First-principles data

Ga silicate Si-O scission by F⁻(aq) (cluster model SiF3-OGa(OH)2(H2O)), with 3 extra explicit water molecules and 1 M etchant, via an associative route; ωB97M-V/C-PCM//B3LYP-D4 (remark: this method missed its lab check; includes the metal's uptake of water; the metal may hold too few waters; forms with a further bridge, which can be much lower, were left out); Gibbs energy of the reactant complex relative to the separated reactants (25 °C) -28.4 kJ/mol; Gibbs energy of the first transition state relative to the separated reactants (Si-F forms, 25 °C) -11.3 kJ/mol; Gibbs energy of the first intermediate relative to the separated reactants (adduct, 25 °C) -44.9 kJ/mol; Gibbs energy of the second transition state relative to the separated reactants (H transfer, 25 °C) -37.8 kJ/mol; Gibbs energy of the second intermediate relative to the separated reactants (adduct, 25 °C) -44.7 kJ/mol; Gibbs energy of the third transition state relative to the separated reactants (Si-O forms, 25 °C) -32.3 kJ/mol
*W(C2H5)Cl4 + *H → *WCl4 + *C2H6 on W(110); harmonic transition-state theory on r²SCAN+rVV10//rev-vdW-DF2 (remark: the same calculation in rev-vdW-DF2 missed its lab check on barriers; only an estimate, as no saddle converged); log10 of the forward rate constant in s⁻¹ (200 °C, per site at unit coverages) -3.5; log10 of the forward rate constant in s⁻¹ (300 °C, per site at unit coverages) -0.6; log10 of the forward rate constant in s⁻¹ (400 °C, per site at unit coverages) 1.5; log10 of the backward rate constant in s⁻¹ (300 °C, per site at unit coverages) 0.2
hexagonal La2O3 (No. 164), nitrogen dopant on an oxygen site complexed with a lanthanum vacancy defect, defect charge -3, S = 1/2, O position (6 × La, d_avg = 2.73 Å), ~C1 point symmetry; PBEsol on HSE06 geometries; net spin on all the La atoms 0.06 electrons; net spin on all the N atoms 0.84 electrons; net spin on all the O atoms 0.10 electrons
Sb at an Ru site in a-Ru70Ta30, mean value over the sites sampled; PBEsol on r²SCAN geometries (remark: the same calculation in r2SCAN missed its lab check; a learned potential made the glass; only 2 sites gave a value; sites were chosen for an easy hop of the host's atom); activation energy of the vacancy hop relative to Ru's own (barrier difference less binding) -0.97 eV
aqueous [Co(C3H4N2)(H2O)5]³⁺, octahedral, singlet, ligand bound by 1 ring N, protonated at ring N; ligand, in any protonation state: imidazole; ωB97M-V/SMD//B3LYP-D4 with no outer waters (remark: a species may have a lower form); HOMO energy -9.731 eV; LUMO energy (may be a diffuse state) -1.366 eV; continuum solvation energy -1854.8 kJ/mol; dipole moment (about the center of mass) 10.45 D
AlAs (F-43m) with C on 6.25% of the As sites (1.4×10²¹ cm⁻³), periodic array of neutral dopants, at the undoped r2SCAN lattice, no spin-orbit coupling; LAK on r²SCAN geometries (remark: not checked against measurements); Fermi level below the valence band edge (undoped host with as many holes in jellium) 0.230 eV
Cu (No. 225), atomic Si adsorbate on the (100)-oriented surface, bulk-terminated stepped (9 -1 1) surface, step edge along [011], terrace width 11.4 Å, one Si per 7.6 Å of step length, step site coordinated to 2 Cu at the foot of the step, 2 Cu on the terrace and 1 Cu at the step edge; RPBE on rescaled PBEsol geometries (remark: not checked against measurements); energy relative to its best terrace site -0.29 eV
rutile SnO2 (P42/mnm), Al on Sn's site next to Zn on Sn's site, charge -2, spin 1/2, about Cs symmetry, nucleus: O with 1 Al at 2.01 Å and 1 Sn at 2.15 Å, with the most spin; HSE; principal ¹⁷O hyperfine value (smallest in size) 80.6 MHz; principal ¹⁷O hyperfine value (middle in size) 83.8 MHz; principal ¹⁷O hyperfine value (largest in size) -319 MHz; core-polarization part of the isotropic ¹⁷O hyperfine coupling 115 MHz
F-covered monoclinic HfO2(-111), 18.3 F atoms/nm², reaction Hf(CO)2* + 4 F* → Hf vacancy + HfF4(CO)2(g) at a top Hf atom (originally bonded to 6 F; already out on the surface, 6.3 Å from its lattice site), on a reconstructed surface, cell area 1.31 nm²; ωB97M-V//r²SCAN+rVV10 (remark: not checked against measurements; the surface has many rebuilt forms, and lower ones may exist; the surface is metastable, as it has a lower form); desorption energy of the etch product 2.92 eV
H_i near HfO2/In-terminated InP(001), 4.5 Å into the InP from interface 2, the lower cation-terminated (001) face of InP against HfO2, bonded to 1 H at charge +1, bonded to 1 In at charge -1; HSE (remark: one site in one model; one charge is only metastable; the defect moves or rebonds away from this site; its depth differs with its charge; this method missed its lab check; includes rebonding); vertical level above valence band of InP (charge 0 to +1) 0.93 eV; relaxation energy after the vertical transition (charge 0 to +1) 2.20 eV; mass-weighted displacement ΔQ between the charge states (+1/0) 18.4 amu^½ Å
aluminum-doped wurtzite Zn0.67Mg0.33O (12.5% of the cation sites) with 6.25% compensating cation vacancies, zero stress, one Zn23Mg16Al6O48 SQS supercell, coherent switching path through the planar layered-hexagonal structure; HSE06 on r²SCAN+rVV10 geometries (remark: not checked against measurements); switching barrier 37.1 meV per formula unit
hydroxylated α-cristobalite SiO2(101) (single silanols, 4.9 OH/nm²), Hf atom (in C6H16HfN2O; bonded to O and 2 N, and to 2 O of the surface) of the adsorbed product of the step O-Hf(NEtMe)3* + O → O-HfO(NEtMe)2* + NEtMe (earlier: Hf(NEtMe)4 binds at O-H and loses NEtMe as HNEtMe), at a coverage of 0.61/nm²; HSE06 ΔSCF on r²SCAN+rVV10 geometries (remark: its lab check passed, but had no case like this; its calibration, in a metal, may not carry over; the product may have lower forms; less sure for a transition metal in a compound); core-level Hf 4f7/2 binding energy (from the vacuum level of the adsorbate-free surface, calibrated to one measured line) 21.36 eV
m-HfO2, nitrogen dopant on an oxygen site complexed with copper at an interstitial site, charge +1, spin 1/2, on the O site with 3 Hf at a mean 2.08 Å, about C1 symmetry, nucleus: Hf with 7 O at 2.04 to 2.23 Å and 1 Cu at 2.54 Å, 2.54 Å from the atom with the most spin; HSE (remark: hardly checked against measurements for such a metal; the isotropic part lacks core polarization); isotropic ¹⁷⁷Hf hyperfine coupling a -5.25 MHz; axial ¹⁷⁷Hf hyperfine coupling b (A∥ = a + 2b) -0.30 MHz
amorphous In-Zn-O with In:Zn = 1:3, In atom (bonded to 5 O; 3.39 Å from the defect) at interstitial H (charge -1; as a hydroxyl; nearest metals In at 2.4 Å, In at 2.5 Å, Zn at 2.6 Å, Zn at 2.8 Å and In at 3.0 Å); r²SCAN (remark: not checked against measurements; a learned potential made the glass; it may ionize in a larger cell; metals trap two of the electrons, and in HSE06 such forms are almost never as stable as charge +1; without the cell's charged background, about 0.2 eV higher per unit of positive charge; with the core hole its sign may differ); initial-state In 1s binding-energy shift (relative to its element's mean in the defect-free film) -0.37 eV; initial-state In 1s binding-energy shift (relative to the same atom without the defect) -0.03 eV
a free-standing (101) film of 6 cation layers cut from anatase (I41/amd) TiO2, 2×1 cell, bare, doped with 1 Al for Ti and 1 interstitial H per 39 Å² cell, dopants in the second cation layer; r²SCAN+rVV10 (remark: not checked against measurements; the k-mesh can miss a band edge); ionisation energy (face near the dopants) 7.57 eV; ionisation energy (far face) 7.69 eV; electron affinity (face near the dopants) 4.91 eV; electron affinity (far face) 5.04 eV; calculated band gap (counting any surface states) 2.65 eV
[Ce(C4H4O5)(H2O)6]⁺(aq), tricapped trigonal prismatic, doublet, ligand bound by 1 alcohol OH and 2 carboxyl O, protonated at coordinated alcohol O; ligand, in any protonation state: L-malate; ωB97M-V/SMD//B3LYP-D4 with no outer waters; lowest Wiberg bond order from Ce to the ligand's carboxyl O 0.40; highest Wiberg bond order from Ce to the ligand's carboxyl O 0.43; Wiberg bond order from Ce to the ligand's alcohol OH 0.28; lowest Wiberg bond order from Ce to water 0.26; highest Wiberg bond order from Ce to water 0.28
hydroxylated wz-ZnO(0001) (5.6 μ-OH nm⁻²), surface O atom (bonded to H and Zn; accepting an H bond from O; 0.6 Å above the adsorbate-free surface's top heavy atom) beside intact adsorbed SiMe3(NMe2), at a coverage of 0.92/nm²; HSE06 ΔSCF on r²SCAN+rVV10 geometries (remark: its lab check passed, but had no case like this; the slab has an unscreened polarization field; the slab's own field lowers the top's lines by roughly 0.2 eV against the substrate's; a bond of the surface opens); core-level O 1s binding energy (from the vacuum level of the adsorbate-free surface, calibrated to one measured line) 533.57 eV; core-level O 1s binding-energy shift (relative to the substrate's own line) 0.45 eV
Ti(CH3)2Cp2 adsorbed on Si/Ti-terminated Ti5Si3(0001); optB88-vdW//rev-vdW-DF2 (remark: the same calculation in rev-vdW-DF2 missed its lab check on binding energies; the program warned about an electronic state); harmonic free energy of adsorption at 10 Pa (200 °C) -0.46 eV; harmonic free energy of adsorption at 10 Pa (300 °C) -0.17 eV; harmonic free energy of adsorption at 10 Pa (400 °C) 0.11 eV
bixbyite In2O3 (No. 206), bromine dopant on an oxygen site, charge +2, spin 1/2, about C1 symmetry, nucleus: In with 4 O at 2.05 to 2.13 Å and 1 Br at 2.48 Å, 2.54 Å from the atom with the most spin; r²SCAN on HSE06 geometries; quadrupole coupling eQVzz/h of ¹¹⁵In 339 MHz; net spin on the atom (in its Voronoi cell) -0.001 electrons
amorphous In-Ga-Zn oxide (In:Ga:Zn = 2:3:1), O atom (bonded to 1 In and 2 Ga; 3.61 Å from the defect) at an O vacancy holding one H (charge -1; as H on metal; the missing O was bonded to 2 In and 2 Ga; nearest metals Ga at 1.8 Å, In at 2.4 Å, Ga at 2.5 Å, In at 3.1 Å and In at 3.3 Å); r²SCAN (remark: not checked against measurements; a learned potential made the glass; it may ionize in a larger cell; metals trap two of the electrons, and in HSE06 such forms are almost never as stable as charge +1; without the cell's charged background, about 0.2 eV higher per unit of positive charge; with the core hole its sign may differ); initial-state O 1s binding-energy shift (relative to its element's mean in the defect-free film) -0.64 eV; initial-state O 1s binding-energy shift (relative to the same atom without the defect) -0.01 eV
a-InGaZnO (In:Ga:Zn = 1:3:6), Zn atom (neighbours O at 1.93, 2.03 and 2.32 Å; H at 1.62 Å; nearest metal Zn at 2.79 Å; 1.62 Å from the defect) at interstitial H (charge -1; as H on metal; nearest metals Zn at 1.6 Å, Zn at 1.8 Å, Ga at 2.5 Å, Zn at 3.1 Å and Zn at 3.3 Å); r²SCAN (remark: not checked against measurements; a learned potential made the glass; usually not the lowest form at this charge; without the cell's charged background, about 0.2 eV higher per unit of positive charge; with the core hole its sign may differ); initial-state Zn 1s binding-energy shift (relative to its element's mean in the defect-free film) 0.57 eV; initial-state Zn 1s binding-energy shift (relative to the same atom without the defect) 0.30 eV
dimerized Si(100)-(2×1) slab with one Si–NH2 and one Si–H bond per dimer (all Si–NH2 on the same side of the row), band of the Si-N stretch of NH2 bonded to Si (2 modes per cell) at the reacting site after the step N-H* + HfCl4 → N-HfCl3* + HCl, lateral cell size 1.2 nm²; GGA-PBEsol (remark: the product may have lower forms); mean length of the stretching bonds 1.753 Å
halite-structure MgO with 1 B plus 1 Li on the Mg sublattice, 16 formula units per cell, lowest-energy configuration found, relaxed at zero stress, space group Cm, pseudocubic axes a ≤ b ≤ c, single domain, clamped, 0 K; LDA (remark: the same calculation in r2SCAN+rVV10 missed its lab check; r2SCAN+rVV10 misses the rise in permittivity seen in real (Be,Mg)O films); mean static permittivity 9.59; static permittivity along a 9.39; static permittivity along b 9.39; static permittivity along c 9.99
amorphous In-Zn-O with In:Zn = 2:1, O atom (bonded to 3 In and 1 Zn; 3.17 Å from the defect) at interstitial H (charge -1; as H on metal; nearest metals In at 1.9 Å, In at 1.9 Å, In at 2.5 Å, In at 3.1 Å and In at 3.4 Å); LAK on r²SCAN geometries (remark: such values missed their lab check; a learned potential made the glass; the structure isn't a minimum in HSE06; usually not the lowest form at this charge; includes a lasting rearrangement of the glass; the sign means little, as η is near 1); quadrupole coupling C_Q of ¹⁷O 2.96 MHz